{"compound": "reaction Cu(hfac)(cod)* → Cu(CF3C(O)CC(CF3)O)(cod)* + H* on Al-terminated θ-CuAl2(001) precovered with 3.8 CH3 per nm²", "system": "1.83 nm² cell, cod: 1,5-cyclooctadiene, hfac: hexafluoroacetylacetonate", "method": "r²SCAN+rVV10//rev-vdW-DF2", "remark": "the same calculation in rev-vdW-DF2 missed its lab check on clean surfaces' barriers; the surface itself rearranges; a bond is so stretched that an adsorbate may be little more than its pieces; an adsorbed state may be short-lived; it may split as it lands; the search may have missed a lower arrangement of the layer", "forward activation barrier from the adsorbed reactant [eV]": 2.59}
{"compound": "amorphous phase of In-Ga-Zn-O with 5:1:6 cation stoichiometry", "system": "In atom (bonded to 5 O; 3.18 Å from the defect) at an O vacancy holding one H (charge -1; as H on metal; the missing O was bonded to 3 In and 1 Zn; nearest metals Zn at 1.7 Å, In at 1.9 Å, In at 2.7 Å, Zn at 3.1 Å and In at 3.2 Å)", "method": "LAK on r²SCAN geometries", "remark": "such values missed their lab check, which had only other elements; a learned potential made the glass; metals trap two of the electrons, and in HSE06 such forms are almost never as stable as charge +1", "¹¹⁵In C_Q [MHz]": -184}
{"compound": "TiSi", "space_group": "Pnma", "system": "Ni on Si's site, rich limits set by the pure elements or spontaneous vacancies, ignoring other compounds", "method": "optB86b-vdW on r²SCAN geometries", "remark": "not checked against measurements", "solution energy of Ni under Ti-rich conditions, relative to bulk Ni [eV]": -0.73, "solution energy of Ni under Si-rich conditions, relative to bulk Ni [eV]": 0.82}
{"compound": "interstitial oxygen near the SiO2/Si(111) heterointerface", "system": "depth 0.7 Å in Si (interface 1), bonded to 2 Si in charge state 0 and to 2 Si in charge state -2", "method": "DFT-HSE06", "remark": "one site in one model; one charge is only metastable; its rebonding leaves an atom further out short of a bond; this method missed its lab check; includes rebonding", "energy level above the valence band of silicon for a vertical change of charge state from -1 to 0 [eV]": 0.41, "ionic relaxation energy in charge state 0 after a vertical transition from charge state -1 [eV]": 3.17, "ΔQ between the relaxed geometries of charge states 0 and -1 [amu^½ Å]": 11.0}
{"compound": "hexagonal Ta2AlC", "space_group": "P6_3/mmc", "system": "lithium diffusing interstitially", "method": "PBEsol on r²SCAN geometries", "remark": "not checked against measurements", "migration barrier within the (001) plane [eV]": 0.65, "upper bound on the migration barrier for three-dimensional diffusion [eV]": 5.29, "solution energy at the highest saddle point, relative to bulk Li [eV]": 2.19}
{"compound": "AlN:Sr,Ge (8.33 and 8.33 cat%, respectively), layered hexagonal structure with the layers fixed flat", "system": "0 GPa, Al40Sr4Ge4N48 quasirandom supercell, single configuration", "method": "r²SCAN+rVV10", "mean atomic charge of Al from Bader analysis [e]": 2.51, "mean atomic charge of Sr from Bader analysis [e]": 1.36, "mean atomic charge of Ge from Bader analysis [e]": 2.10, "mean atomic charge of N from Bader analysis [e]": -2.38}
{"compound": "hydroxylated (0001) surface of α-Al2O3 with a bridging OH density of 15.3 nm⁻²", "system": "C atom (in a molecule with no bond to the surface; bonded to H, 2 C and Pt; one of 4 alike) of intact adsorbed Pt(MeCp)Me3, at a coverage of 0.73/nm²", "method": "PBEsol ΔSCF on r²SCAN+rVV10 geometries", "remark": "its lab check passed, but had no case like this", "EB(C 1s) (adsorbate-free surface E_vac = 0, calibrated to one experimental line) [eV]": 289.38}
{"compound": "CH3CH2I adsorbed on Ru(0001) precovered with 1.9 (MeCp) per nm²", "system": "1.59 nm² cell", "method": "r²SCAN+rVV10//rev-vdW-DF2", "remark": "the same calculation in rev-vdW-DF2 missed its lab check on clean surfaces; the clean surface's cell may differ in width", "E_ads − E_ads(clean surface), positive if weaker [eV]": 0.27}